- zinc-blende cadmium(II) selenide(110) surface (space group F-43m, cubic), t_film = 10.8 Å: PET-OMAD-S (machine-learned potential) surface energy 0.34 J/m2
- CuTa(11-20) surface (space group P-6m2, hexagonal), t_film = 9.8 Å: GGA-PBE work function 3.75 eV
- C2HfNb(11-20) surface (space group R-3m, rhombohedral), t_film = 6.4 Å: GGA-PBEsol theoretical band gap 0.00 eV
- HfN3Ti2 (space group P-3m1, trigonal), Sn atom occupying a Hf lattice site, sublattice concentration 1/4: GGA-PBE density of states within about 0.4 eV of the Fermi level 0.384 states/eV per atom
- CdO (space group Fm-3m), (001) surface, 16.3 Å film: revPBE+D3(BJ) (remark: doubtful) work function 4.56 eV
- Sc2InAlN4 (space group P3m1), (11-20) surface, 8.7 Å film: GGA-PBE electron affinity 2.98 eV
- O4SiSn (space group P2, monoclinic), neutral interstitial Li, vs. pure elements, 36 atoms/cell: GGA-PBE (remark: doubtful: it includes the strain energy of another functional's geometry) formation energy -2.04 eV
- Cd2Hg3Zn3S8 (space group P3m1), Au substituting for Zn (site 2 of 3), 16.7% Au: PBE+D4 (remark: doubtful) net spin moment of the cell 0.000 μB, largest spin moment on one atom 0.000 μB